Calculated properties

| Crystal | Symmetry | Functional | Remark | Bulk modulus K [GPa] |
|---|---|---|---|---|
| KCdP | P-6m2 | PET-OMAD-S (machine-learned potential) | - | 31 |
| KSrHgBi | F4̄3m, No. 216 | PBEsol | - | 26 |
| CdSiF₆ | Fm3̄m, No. 225 | HSE06 | - | 81 |
| CaSnTi₂O₆ | Amm2, No. 38 | r2SCAN | - | 95 |
| Ta2VN3 | Cm | PET-OMAD-S (machine-learned potential) | - | 312 |
| Sr₂AlO₃H | I4mm, No. 107 | PBEsol | - | 104 |
| Cs2PbZn2Te4 | C2/m | PBEsol | - | 22 |
| In₃GaSb₂As₂ | P3m1, No. 156 | PET-MAD-S 1.6 (machine-learned potential) | - | 49 |
| SrCa3S4 | Cmmm | PET-MAD-S 1.6 (machine-learned potential) | - | 57 |
| CdSb₂ | I4₁22, No. 98 | PBEsol | - | 36 |
| Ta₂TiN₃ | Cm, No. 8 | PET-OMAD-S (machine-learned potential) | - | 294 |
| LaPdAuAg | R3m, No. 160 | PBEsol | - | 87 |
| WVC2 | P31m | PBEsol | - | 300 |
| Hf3GeC | Cmcm | MACE-MPA-0 (machine-learned potential) | - | 164 |
| MgHgIn₂F₁₀ | P1̄, No. 2 | PBEsol | - | 34 |
| CuHf₃N₄ | Pm3̄m, No. 221 | r2SCAN | - | 276 |
| Mg2HgO3 | R-3m | PBEsol | - | 122 |
| Sc₄SSe₅ | C2/m, No. 12 | PET-MAD-S 1.6 (machine-learned potential) | - | 49 |
| ZnNbPt2 | P4/mmm | HSE06 | - | 213 |
| Y₂CuZnP₂O₂ | P4̄m2, No. 115 | PBEsol | - | 91 |
| YZrP₂ | P4/mmm, No. 123 | MACE-MPA-0 (machine-learned potential) | - | 110 |
| MgScRhSn | F4̄3m, No. 216 | HISS | - | 100 |
| Pt₄Al₃Sn₅ | P4̄3m, No. 215 | PET-OMAD-S (machine-learned potential) | - | 111 |
| MgAl3O | Pm-3m | MACE-MPA-0 (machine-learned potential) | doubtful: the cell is unstable against strain in DFT | 241 |